With PET-OMat-S (machine-learned potential), we obtain for LiPdPt<sub>3</sub> (P2/m, monoclinic) a shear modulus (VRH average) of 69.70 GPa, a Hill Young's modulus E<sub>H</sub> of 184.5 GPa, a highest Γ-point phonon frequency of the simulation cell of 369.9 cm^-1 and a mixing energy relative to Pt<sub>3</sub>Pd<sub>2</sub> and Pt<sub>3</sub>Li<sub>2</sub> in the R-3m structure of -63.07 meV atom⁻¹.
Calculations on InN<sub>2</sub>Sc (P4/mmm, tetragonal) with MS2 yield a shear modulus (VRH average) of 124.4 GPa, a Hill Young's modulus E<sub>H</sub> of 307.7 GPa, a mixing energy relative to InN and ScN in the Fm-3m structure of 54.72 meV atom⁻¹, a Poisson's ratio (Voigt–Reuss–Hill average) of 0.237, a longitudinal sound velocity v<sub>l</sub> (polycrystalline) of 7.471 km/s and a polycrystalline transverse sound velocity of 4.386 km/s.
Calculations on ClK (Pm-3m, cubic) with PET-MAD-S 1.6 (machine-learned potential) yield a shear modulus (VRH average) of 11.72 GPa, a Hill Young's modulus E<sub>H</sub> of 29.85 GPa, an elastic stiffness constant C<sub>11</sub> of 54.07 GPa, an elastic stiffness constant C<sub>12</sub> of 5.86 GPa, an elastic stiffness constant C<sub>44</sub> of 6.90 GPa and a Poisson's ratio (Voigt–Reuss–Hill average) of 0.273. When ClK (Fm-3m) is measured, the shear modulus is 9.9 GPa (single crystal, geometric mean [C44(C11-C12)/2]^1/2 from single-crystal stiffnesses). When ClK (NaCl structure, Fm-3m) is measured, the Young's modulus is 24.25 GPa (polycrystal, 298 K, Voigt-Reuss-Hill average of single-crystal constants, from single-crystal elastic constants). When ClK (rocksalt, Fm-3m) is measured, the Poisson's ratio is 0.29.
With MACE-MPA-0 (machine-learned potential), we obtain for C<sub>3</sub>Ta<sub>2</sub>V (Immm, orthorhombic) a shear modulus (VRH average) of 187.7 GPa and a Hill Young's modulus E<sub>H</sub> of 473.4 GPa.